First-principles data

r²SCAN+rVV10 run on TiI4 adsorbed on bare monoclinic ZrO2(-111), coverage 0.75 per nm², intact (remark: at best metastable, as a reacted form is lower in r2SCAN+rVV10) finished: net Bader charge of the adsorbate = -0.18 e, ΔE_vac on adsorption = 0.46 eV
r²SCAN+rVV10 run on adsorbed N₂H₄ on rutile TiO₂(110) after fluorination to 5.2 terminal plus 5.2 bridging F per nm², non-dissociative adsorption, θ = 0.87 nm⁻² (remark: the surface is metastable, as it has a lower form) finished: net Bader charge of the adsorbate = 0.36 e, ΔE_vac on adsorption = -0.75 eV
rev-vdW-DF2 run on SiH₂CH₃(ads) on Si-terminated t-WSi₂(112) (Br precoverage = 6.4 nm⁻²), lateral cell area: 1.24 nm² (remark: the surface itself rearranges; the layer has a lower arrangement that the search missed) finished: net Bader charge of the adsorbate = -0.22 e, adsorption-induced work function change = -0.23 eV, maximum harmonic vibrational wavenumber of the adsorbate = 3061 cm⁻¹
r²SCAN+rVV10 run on N2 adsorbed on bare rutile SnO2(110), coverage 0.78 per nm², intact finished: net Bader charge of the adsorbate = 0.03 e, ΔE_vac on adsorption = -0.26 eV
rev-vdW-DF2 run on atomic hydrogen bound to Ir(111) in the presence of 1.2 preadsorbed Cp ligands per nm², lateral cell area: 1.61 nm² finished: net Bader charge of the adsorbate = -0.09 e, adsorption-induced work function change = 0.00 eV, maximum harmonic vibrational wavenumber of the adsorbate = 2103 cm⁻¹
rev-vdW-DF2 run on Rh(MeCp)(chd) adsorbed on Rh(211) precovered with 1.7 (MeCp) per nm², 1.78 nm² cell, chd: 1,3-cyclohexadiene (remark: an adsorbed state may be short-lived; the layer has a lower arrangement that the search missed) finished: net Bader charge of the adsorbate = 0.02 e, adsorption-induced work function change = -0.45 eV, maximum harmonic vibrational wavenumber of the adsorbate = 3113 cm⁻¹
rev-vdW-DF2 run on HCOOH adsorbed on the Mo(321) surface precovered with 3.0 × 10^14 (CH₃)₃CN/cm², lateral cell area: 1.67 nm² (remark: the layer rearranges into a lower form than its reference; the search may have missed a lower arrangement of the layer) finished: net Bader charge of the adsorbate = -1.07 e, adsorption-induced work function change = -0.08 eV, maximum harmonic vibrational wavenumber of the adsorbate = 3440 cm⁻¹
rev-vdW-DF2 run on Ti(CH3)Cp2 adsorbed on Si/Ti-terminated C54-TiSi2(131) (axes a < b < c) (remark: an adsorbate's ring lies on the surface, and has nearly left its metal) finished: net Bader charge of the adsorbate = -0.18 e, ΔΦ (after minus before adsorption) at one adsorbate per 1.84 nm² = -0.53 eV, maximum harmonic vibrational wavenumber of the adsorbate = 3154 cm⁻¹
rev-vdW-DF2 run on adsorbed cyclic C(CHCH)CHCHCHCH on the RuAl(110) surface exposing both Al and Ru finished: net Bader charge of the adsorbate = -1.12 e, ΔΦ (after minus before adsorption) at one adsorbate per 1.01 nm² = -0.66 eV, maximum harmonic vibrational wavenumber of the adsorbate = 3096 cm⁻¹
rev-vdW-DF2 run on Cu(cyclo[CCHCHCHCH])(P(CH3)3) adsorbed on Al/Cu-terminated η2-CuAl(001) (axes b < c < a) finished: net Bader charge of the adsorbate = -1.29 e, ΔΦ (after minus before adsorption) at one adsorbate per 1.48 nm² = -0.67 eV, maximum harmonic vibrational wavenumber of the adsorbate = 3116 cm⁻¹
rev-vdW-DF2 run on SiCl4 adsorbed on Si-terminated tetragonal MoSi2(112) precovered with 8.1 Cl per nm², 1.24 nm² cell (remark: the surface itself rearranges; the layer has a lower arrangement that the search missed; may include a further rebuilding of the surface) finished: net Bader charge of the adsorbate = 0.01 e, adsorption-induced work function change = -0.07 eV, maximum harmonic vibrational wavenumber of the adsorbate = 593 cm⁻¹
rev-vdW-DF2 run on Ni(CH₂CHCH₂)₂ on Ni/Si-terminated NiSi(111) with 1.7 preadsorbed CH₂CHCH₂ per nm², lateral cell area: 1.16 nm² (remark: the layer rearranges into a higher form than its reference, and a lower one may exist) finished: net Bader charge of the adsorbate = -2.10 e, adsorption-induced work function change = -0.20 eV, maximum harmonic vibrational wavenumber of the adsorbate = 3102 cm⁻¹
rev-vdW-DF2 run on HI adsorbed on Ru/Si-terminated CsCl-type RuSi(110) precovered with 5.1 I per nm², lateral cell area: 0.97 nm² finished: net Bader charge of the adsorbate = 0.14 e, adsorption-induced work function change = -0.06 eV, maximum harmonic vibrational wavenumber of the adsorbate = 1837 cm⁻¹
rev-vdW-DF2 run on adsorbed SiH₂Cl₂ on the silicon-terminated (111) surface of CoSi₂ already bearing 1.8 PF₃ per square nanometer, lateral cell area: 1.12 nm² finished: net Bader charge of the adsorbate = -0.03 e, adsorption-induced work function change = -0.19 eV, maximum harmonic vibrational wavenumber of the adsorbate = 2214 cm⁻¹
rev-vdW-DF2 run on SiH3CH3 adsorbed on Ni-terminated δ-Ni2Si(100) (axes b < a < c) precovered with 13.4 Si per nm², 1.05 nm² cell finished: net Bader charge of the adsorbate = -0.03 e, adsorption-induced work function change = -0.17 eV, maximum harmonic vibrational wavenumber of the adsorbate = 3024 cm⁻¹
rev-vdW-DF2 run on Ni(CH2CHCH2)Cp adsorbed on Al/Ni-terminated NiAl(110) precovered with 3.0 (Cp) per nm², lateral cell area: 1.64 nm² finished: net Bader charge of the adsorbate = 0.00 e, adsorption-induced work function change = -0.07 eV, maximum harmonic vibrational wavenumber of the adsorbate = 3156 cm⁻¹
rev-vdW-DF2 run on O₂ on the TMM-covered Ru(101̄5) surface (2.2 TMM nm⁻²), 1.35 nm² cell, tmm: trimethylenemethane (remark: the layer rearranges into a lower form than its reference; an adsorbed state may be short-lived; it may split as it lands; the search may have missed a lower arrangement of the layer) finished: net Bader charge of the adsorbate = -0.86 e, adsorption-induced work function change = 0.30 eV, maximum harmonic vibrational wavenumber of the adsorbate = 549 cm⁻¹
r²SCAN+rVV10 run on WF6 adsorbed on GaN(0001), with three Cl for every four top Ga atoms, coverage 0.95 per nm², intact (remark: the slab has an unscreened polarization field) finished: net Bader charge of the adsorbate = -0.02 e, ΔE_vac on adsorption = -0.03 eV
rev-vdW-DF2 run on Al(CH3)2Cl adsorbed on Al/Sc-terminated Al3Sc(111) precovered with 16.4 Al per nm², 1.16 nm² cell (remark: the surface itself rearranges; an adsorbed state may be short-lived) finished: net Bader charge of the adsorbate = -0.28 e, adsorption-induced work function change = 0.24 eV, maximum harmonic vibrational wavenumber of the adsorbate = 3009 cm⁻¹
rev-vdW-DF2 run on adsorbed Ni(CO)₄ on Si-terminated NiSi₂(111) carrying 7.8 pre-adsorbed Cl per nm², lateral cell area: 1.15 nm² finished: net Bader charge of the adsorbate = -0.01 e, adsorption-induced work function change = 0.00 eV, maximum harmonic vibrational wavenumber of the adsorbate = 2102 cm⁻¹
rev-vdW-DF2 run on atomic I adsorbed on Co/Si-terminated CoSi(100) precovered with 3.4 CO per nm², 1.17 nm² cell finished: net Bader charge of the adsorbate = -0.29 e, adsorption-induced work function change = 0.00 eV, maximum harmonic vibrational wavenumber of the adsorbate = 118 cm⁻¹
r²SCAN+rVV10 run on SiMe3(NMe2) adsorbed on amorphous Ta2O5 with 4.7 OH per nm², non-dissociative adsorption, θ = 0.79 nm⁻² (remark: one small patch, and a learned potential made the glass; the surface is metastable, as it has a lower form; at best metastable, as a reacted form is lower in r2SCAN+rVV10) finished: net Bader charge of the adsorbate = 0.09 e, ΔE_vac on adsorption = -0.24 eV
rev-vdW-DF2 run on adsorbed SiH₃N(CH₃)₂ on Si-terminated Mo₃Si(110) carrying 17.7 pre-adsorbed Mo per nm², lateral cell area: 1.35 nm² (remark: it may split as it lands) finished: net Bader charge of the adsorbate = -0.75 e, adsorption-induced work function change = -0.21 eV, maximum harmonic vibrational wavenumber of the adsorbate = 3035 cm⁻¹
rev-vdW-DF2 run on atomic Cl adsorbed on Al-terminated θ-CuAl2(001) precovered with 6.2 C2H5 per nm², lateral cell area: 1.46 nm² (remark: the surface itself rearranges; the layer has a lower arrangement that the search missed) finished: net Bader charge of the adsorbate = -0.87 e, adsorption-induced work function change = -0.01 eV, maximum harmonic vibrational wavenumber of the adsorbate = 272 cm⁻¹
rev-vdW-DF2 run on adsorbed Cl on Cl-precovered (7.6 nm⁻²) Si-terminated IrSi(011) (cell axes ordered b < a < c), lateral cell area: 1.57 nm² (remark: the layer rearranges into a higher form than its reference, and a lower one may exist) finished: net Bader charge of the adsorbate = -0.70 e, adsorption-induced work function change = 0.01 eV, maximum harmonic vibrational wavenumber of the adsorbate = 342 cm⁻¹
r²SCAN+rVV10 run on ZrCl₄ on alpha-Al₂O₃(0001) bearing 5.1 singly coordinated OH and 5.1 bridging OH per nm², non-dissociative adsorption, θ = 0.73 nm⁻² (remark: a bond of the surface opens) finished: net Bader charge of the adsorbate = -0.07 e, ΔE_vac on adsorption = 0.07 eV
rev-vdW-DF2 run on HF* on Si-terminated PtSi(011) (b < a < c) at a preadsorbed F coverage of 5.1 nm⁻², lateral cell area: 1.58 nm² finished: net Bader charge of the adsorbate = -0.02 e, adsorption-induced work function change = -0.03 eV, maximum harmonic vibrational wavenumber of the adsorbate = 3754 cm⁻¹
r²SCAN+rVV10 run on hexafluoroacetylacetone (enol) adsorbed on bare Cu(100), coverage 0.99 per nm², intact finished: net Bader charge of the adsorbate = -1.06 e, work function change upon adsorption = 0.36 eV
r²SCAN+rVV10 run on hexafluorobutadiene adsorbed on fluorinated bixbyite In2O3(111), with 3.4 bridging F per nm², non-dissociative adsorption, θ = 0.56 nm⁻² (remark: electrons probably enter the slab's conduction band, so it's sensitive to the cell and method; a lower structure may have been missed; a bond of the surface opens) finished: net Bader charge of the adsorbate = 1.03 e, ΔE_vac on adsorption = -0.47 eV